Simulation summary

hexagonal InGaO3 (P6_3/mmc) by DFT-PBEsol (remark: without LO-TO splitting) -> highest zone-center phonon 648 cm⁻¹
As1 Ni1 Sc1 (F-43m), lattice fixed to that of ScPdAs by LDA (VWN) -> magnetic moment 0.00 μB per atom
InAlB2As4 (Pmm2) by hybrid DFT (HSE06) -> theoretical smallest direct gap 0.943 eV
ScBrI2 (C2/m) by DSH -> theoretical smallest direct gap 3.276 eV
Au1 In1 S2 (R-3m), ε_[0001] = +2%, uniaxial by ωB97X -> theoretical band gap 6.18 eV
Ba2 La2 O2 Se3 (C2/m) by DFT (r2SCAN) -> highest zone-centre vibration of the computed cell 522.7 cm⁻¹
As1 Ba1 K1 (F-43m) by DFT-PBEsol (remark: without LO-TO splitting) -> highest zone-center phonon 131 cm⁻¹
Ga1 In3 P4 (P-43m) by DFT (r2SCAN) -> volume 24.3 Å³ per atom
Al1 Nb6 W1 (Pm-3) by TASK -> density of states within about 0.2 eV of the Fermi level 0.699 states/eV per atom
Au1 Ge3 Sr1 (I4mm) by PET-OMAD-S (machine-learned potential) (remark: without LO-TO splitting) -> highest zone-center phonon 216 cm⁻¹
Ag2 Pd1 Zr1 (I4/mmm) by DFT (r2SCAN) (remark: without LO-TO splitting) -> highest zone-center phonon 193 cm⁻¹
B2 Ba1 O6 Pb1 (R-3) by DFT (r2SCAN) -> theoretical smallest direct gap 3.002 eV